Simulation summary

crystal; symmetry; system; functional; result
Rb₄O₈ICl₃; Imm2; uniaxial strain ∥ [010]: -1%; DFT (PBEsol); "direction-averaged hole mass mh (harmonic mean) 1.675 m0; strain-induced change in total energy 0.239 meV atom⁻¹; uniaxial normal stress (compression negative) -0.264 GPa"
Mg₂CuAlS₄; I-42m; cell parameters taken from Mg₂CuAlSe₄; DD-r2SCANH; calculated band gap Eg 3.30 eV
Sc₂CoGa; P4/mmm; -; r2SCAN+SOC; net magnetization 0.20 μB per atom
Sc₂SSe₂; R3m; -; DFT-LDA; direction-averaged hole mass mh (harmonic mean) 0.787 m0